Simulation summary

With DFT (PBEsol), we obtain for orthorhombic NbWMo (space group Fmm2) (+1.2% (001) biaxial strain) a mean density of states in a window of roughly ±0.2 eV centred on EF of 0.489 states/eV per atom, an avg. Fermi velocity vF of 7.911 10⁵ m/s, an energy difference ΔE with respect to the unstrained lattice of 5.316 meV per atom and a half-trace of the in-plane stress tensor (compression negative) of 4.691 GPa.
Calculations on 1T-vanadium ditelluride (space group P-3m1) with DFT-LDA yield a mean density of states in a window of roughly ±0.2 eV centred on EF of 0.877 states/eV per atom and a highest spin magnetic moment among all atomic sites of 0.000 μB.